Formula, Space group, Theory, Result, experimental value
YBiSSe2, R3m, PET-OMat-S+D3(BJ) (machine-learned potential), elastic constant C44 13.93 GPa, -
MgGaN, P4/nmm, SevenNet-l3i5 (machine-learned potential), elastic constant C44 30.40 GPa, -
SnGe4Si, "P3m1, No. 156", DFT (PBE), elastic constant C44 35.54 GPa; Poisson's ratio (Hill average) 0.222; Vickers hardness (empirical estimate) 5.817 GPa; longitudinal speed of sound in a polycrystal 4.752 km/s; transverse speed of sound in a polycrystal 2.842 km/s; elastic Debye temperature 318.6 K, -
ferroelectric lithium metatantalate, "R3c, No. 161", DFT (r2SCAN), elastic constant C44 95.88 GPa; Poisson's ratio (Hill average) 0.218; longitudinal speed of sound in a polycrystal 5.885 km/s; transverse speed of sound in a polycrystal 3.535 km/s; elastic Debye temperature 531.5 K, "C44 = 96.8 GPa (single crystal, 298 K, constant field), Poisson's ratio = 0.207 (trigonal, 298 K, Hill average of single-crystal elastic constants), longitudinal speed of sound = 6.19 km/s (acoustic velocity for backward Brillouin scattering), transverse speed of sound = 3.514 km/s (trigonal, 298 K, Hill average of single-crystal elastic constants), Debye temperature = 452 K (single crystal, diffraction)"
Ta5NbN6, P-62m, MACE-MPA-0 (machine-learned potential), elastic constant C44 91.78 GPa; highest zone-centre vibration of the computed cell 501.5 cm⁻¹; energy of mixing from TaN and NbN in the P-62m structure -2.909 meV/atom, -
BiSbTe3, "R3m, No. 160", PET-OMat-S+D3(BJ) (machine-learned potential), elastic constant C44 25.54 GPa; Poisson's ratio (Hill average) 0.286, -
ordered Ga0.2Al0.8P0.6As0.4, "R3m, No. 160", PET-OMAD-S (machine-learned potential), elastic constant C44 35.14 GPa, -
BeSiP2, "R3m, No. 160", PET-OMAD-S (machine-learned potential), elastic constant C44 54.70 GPa, -